First-principles data

crystal, system, functional, "work of adhesion to Pt(111) by a learned potential, on a structure that it relaxed and DFT didn't [J/m²]", "wetting ratio with Pt(111) by a learned potential, on a structure that it relaxed and DFT didn't", "energy of the interface with Pt(111) by a learned potential, on a structure that it relaxed and DFT didn't [J/m²]"
zinc oxide (ZnO), partner: Pt(111), "a learned potential, on a structure that it relaxed and DFT didn't", 1.35, 0.31, 2.07